Ti3PtSi4 (space group Pm), -4.5% uniaxial strain along [001] / r2SCAN / lattice parameter along the a axis: 4.986 Å / b: 3.778 Å / unit-cell parameter c: 6.167 Å / density: 6.451 g cm⁻³ / mean nearest-neighbour (NN) spacing: 2.482 Å / shortest Ti nearest-neighbour distance: 2.508 Å
ordered Ta₀.₅Nb₀.₅P (space group Pmm2, #25), Pmm2 ordered phase, 25% dissimilar pairs / PET-OMAD-S (machine-learned potential) / heat of formation: -1.07 eV/atom
TiWC (space group P3m1) / SevenNet-0 (machine-learned potential) / elastic constant C44: 74.84 GPa / Poisson's ratio (Voigt–Reuss–Hill average): 0.316 / polycrystalline longitudinal sound velocity: 5.798 km s⁻¹ / vt (polycrystal): 3.008 km s⁻¹ / Debye temperature (elastic): 426.6 K
zincblende MgS / GW (G0W0 from LDA) / calculated energy gap: 5.05 eV